Computed values

β-Ga2O3 in C2/m, S on O's site, charge +1, spin 1/2, on the O site with 3 Ga at a mean 1.91 Å, about C1 symmetry, nucleus: S with 3 Ga at 2.22 to 2.46 Å and 1 O at 2.54 Å, part of the defect and with the most spin / r²SCAN on HSE06 geometries (remark: this charge is never the stable one) / ³³S nuclear quadrupole coupling constant -28.5 MHz / Voronoi spin population of the atom 0.526 electrons